crystal  system  functional  remark  Fermi energy, from the orthorhombic HfO2 VBM, at which charge states 0 and -1 are equally stable [eV]
V_O–2F complex near the o-HfO2(100)/a-SiO2 interface  within orthorhombic-phase HfO2 at a distance of 0.7 Å from interface 1  HSE  one site in one model; one charge is only metastable; includes a wider rearrangement of the stack; this method missed its lab check  6.60